## InGa2AlO6 (space group R3), +2.4% biaxial strain in the (0001) plane, other dimensions held
revTPSS results
mean electron mass: 0.21 m_e

## barium diselenide (space group #139)
PBE+D3 results
mean electron mass: 0.76 m_e

## InAl3P2As2 (space group #25)
DFT-PBEsol results
mean electron mass: 0.29 m_e

## Al3GaO6 (space group #8), (010)-plane biaxial strain: -4.5%, cell clamped out of plane
DFT (LDA) results
mean electron mass: 0.38 m_e

## ZnGeO2 (space group Cmc21)
DFT-PBEsol results
mean electron mass: 0.33 m_e

## half-Heusler TaFeSb, (001)-plane biaxial strain: +1%, cell clamped out of plane
WC results
remark: doubtful
mean electron mass: 0.34 m_e

## InGa4AlAs6 (space group #146), same cell size and shape as InGa4AlP6
r2SCAN+D4 results
mean electron mass: 0.13 m_e

## Mo2Se3Te (space group #156), +0.8% (0001) biaxial strain
r2SCAN+rVV10 results
mean electron mass: 0.72 m_e

## HfSn2SiO8 (space group #47)
DFT-PBEsol results
mean electron mass: 0.28 m_e

## AlIn3N4 (space group #8), -2.25% (010) biaxial strain
DFT (LDA) results
mean electron mass: 0.10 m_e

## HfTi3O8 (space group #25)
DFT-PBE results
remark: doubtful
mean electron mass: 8.75 m_e

## TiSiN2O (space group #9)
vdW-DF-C09 results
remark: doubtful
mean electron mass: 3.55 m_e

## AgCuAl2S4 (space group I-4)
PBE+D3 results
mean electron mass: 0.21 m_e

## LaLuNb2O8 (space group #82)
mBJ results
mean electron mass: 4.01 m_e

## InGa2N3 (space group R3)
mBJ results
mean electron mass: 0.19 m_e

## cubic strontium stannate, under an applied pressure of 8 GPa
DFT-PBEsol results
mean electron mass: 0.23 m_e

## InGa3Te4 (space group P3m1)
PBE+D3 results
remark: doubtful: the gap is so narrow that the bands may be inverted
mean electron mass: 0.32 m_e

## scandium tantalate (space group #119), uniaxial [100] strain of -3%
GLLB-SC results
remark: doubtful
mean electron mass: 0.66 m_e

## 27R-silicon carbide, uniaxially strained by +2% along [1-100], zero transverse strain
GFN1-xTB (tight binding) results
mean electron mass: 0.58 m_e
experimental value: unstrained SiC (α, wurtzite, P63mc): electron mass 0.6 m_e

## hafnium titanate (space group #47)
rSCAN results
mean electron mass: 0.94 m_e

## Mo2S3Se (space group #156), sheared by +1.2% between the [11-20] and [0001] axes
DFT-r2SCAN results
remark: doubtful
mean electron mass: 0.56 m_e

## TiPtS4 (space group #10)
PBE+D3(BJ) results
remark: doubtful: the gap is so narrow that the bands may be inverted
mean electron mass: 0.38 m_e

## Sn2Ge2Se3Te (space group #6), uniaxial [010] strain of -0.8%
rev-vdW-DF2 results
remark: doubtful: the gap is so narrow that the bands may be inverted
mean electron mass: 0.29 m_e

## Na2SrSnO4 (space group #187), uniaxial [0001] strain of -1.6%
DFT-PBE results
remark: doubtful: the gap is so narrow that the bands may be inverted
mean electron mass: 0.44 m_e